Calculated properties

HSEsol predicts that TlAlPo₂ in I4/mcm, No. 140 (biaxially strained by +3% in the (001) plane) has an onset of strong absorption (10 per μm) of 1.820 eV, a reflectance at 589 nm of 36.62 %, a refractive index at 589 nm of 3.938, an extinction coefficient at 589 nm of 0.684, a refractive index at 193 nm of 1.279 and an extinction coefficient at 193 nm of 2.282. r²SCAN gives Fr₂NaLiSe₂ in P4̄m2, No. 115 (+1.5% uniaxial strain parallel to [100]) an onset of strong absorption (10 per μm) of 3.534 eV, a reflectance at 589 nm of 14.61 %, a refractive index at 589 nm of 2.237, an extinction coefficient at 589 nm of 0.000, a refractive index at 193 nm of 1.581 and an extinction coefficient at 193 nm of 1.267. HSE06 predicts that SrCa₄MgS₆ in C2/m, No. 12 has an onset of strong absorption (10 per μm) of 4.518 eV, a reflectance at 589 nm of 14.11 %, a refractive index at 589 nm of 2.203, an extinction coefficient at 589 nm of 0.000, a refractive index at 193 nm of 2.627 and an extinction coefficient at 193 nm of 1.068. LAK gives SbP₃ in R3, No. 146 an onset of strong absorption (10 per μm) of 1.534 eV, a reflectance at 589 nm of 41.04 %, a refractive index at 589 nm of 4.330, an extinction coefficient at 589 nm of 0.984, a refractive index at 193 nm of 1.741 and an extinction coefficient at 193 nm of 2.567. evGW0@r²SCAN gives In₃Al₃Sb₂As₄ in P3m1, No. 156 an onset of strong absorption (10 per μm) of 2.583 eV, a reflectance at 589 nm of 31.26 %, a refractive index at 589 nm of 3.518, an extinction coefficient at 589 nm of 0.242, a refractive index at 193 nm of 1.425 and an extinction coefficient at 193 nm of 2.667. HSE06+D3 predicts that SeO₂ in Pmc2₁, No. 26 (biaxially strained by +0.75% in the (100) plane) has an onset of strong absorption (10 per μm) of 5.688 eV, a reflectance at 589 nm of 9.678 %, a refractive index at 589 nm of 1.903, an extinction coefficient at 589 nm of 0.000, a refractive index at 193 nm of 2.379 and an extinction coefficient at 193 nm of 0.889. In the lab, unstrained SeO2 (P42/mbc) shows a refractive index of 1.76 (at 589 nm). HSE06 gives Au3NbSe3Te in R3m an onset of strong absorption (10 per μm) of 2.382 eV, a reflectance at 589 nm of 29.77 %, a refractive index at 589 nm of 3.399, an extinction coefficient at 589 nm of 0.081, a refractive index at 193 nm of 1.581 and an extinction coefficient at 193 nm of 1.245. GGA-PBEsol predicts that Ba₃Sn₂GeF₁₈ in R32, No. 155 has an onset of strong absorption (10 per μm) of 6.470 eV, a reflectance at 589 nm of 3.997 %, a refractive index at 589 nm of 1.500, an extinction coefficient at 589 nm of 0.000, a refractive index at 193 nm of 1.812 and an extinction coefficient at 193 nm of 0.136. RS-DDH gives NaAgC2N2 in R-3m an onset of strong absorption (10 per μm) of 5.101 eV, a reflectance at 589 nm of 6.775 %, a refractive index at 589 nm of 1.704, an extinction coefficient at 589 nm of 0.000, a refractive index at 193 nm of 1.484 and an extinction coefficient at 193 nm of 0.254. r²SCAN gives O3-NaScO₂ (shear strain of +2.25% between the [0001] and [11̄00] directions) an onset of strong absorption (10 per μm) of 5.241 eV, a reflectance at 589 nm of 10.44 %, a refractive index at 589 nm of 1.955, an extinction coefficient at 589 nm of 0.000, a refractive index at 193 nm of 2.090 and an extinction coefficient at 193 nm of 0.609. r²SCAN gives CaWO4 in I41/a (+4.5% shear strain between [110] and [001]) an onset of strong absorption (10 per μm) of 4.910 eV, a reflectance at 589 nm of 12.94 %, a refractive index at 589 nm of 2.124, an extinction coefficient at 589 nm of 0.000, a refractive index at 193 nm of 2.045 and an extinction coefficient at 193 nm of 0.785. As measured, unstrained CaWO4 (scheelite, I41/a) has a refractive index of 1.92 (at 589 nm, mean index). HSE06 predicts that NaLiHfTeO₆ in R3, No. 146 has an onset of strong absorption (10 per μm) of 5.842 eV, a reflectance at 589 nm of 7.563 %, a refractive index at 589 nm of 1.759, an extinction coefficient at 589 nm of 0.000, a refractive index at 193 nm of 2.066 and an extinction coefficient at 193 nm of 0.552. DD-RSH-CAM gives Hf₂TeOH₂Br₂ in Pm, No. 6 an onset of strong absorption (10 per μm) of 2.922 eV, a reflectance at 589 nm of 21.58 %, a refractive index at 589 nm of 2.735, an extinction coefficient at 589 nm of 0.003, a refractive index at 193 nm of 2.402 and an extinction coefficient at 193 nm of 1.689. B3PW91 gives PbZn7S7Se in P3m1 an onset of strong absorption (10 per μm) of 3.412 eV, a reflectance at 589 nm of 19.76 %, a refractive index at 589 nm of 2.600, an extinction coefficient at 589 nm of 0.021, a refractive index at 193 nm of 2.709 and an extinction coefficient at 193 nm of 1.249. r²SCAN+D3(BJ) gives SeO₃ in P4̄2₁c, No. 114 an onset of strong absorption (10 per μm) of 3.912 eV, a reflectance at 589 nm of 11.19 %, a refractive index at 589 nm of 2.005, an extinction coefficient at 589 nm of 0.000, a refractive index at 193 nm of 1.973 and an extinction coefficient at 193 nm of 0.366. MS-PBEl gives H₄MnO₂F₂ in C2/m, No. 12 (keeping the H₄CuO₂F₂ lattice) an onset of strong absorption (10 per μm) of 7.083 eV, a reflectance at 589 nm of 4.559 %, a refractive index at 589 nm of 1.543, an extinction coefficient at 589 nm of 0.000, a refractive index at 193 nm of 1.728 and an extinction coefficient at 193 nm of 0.079.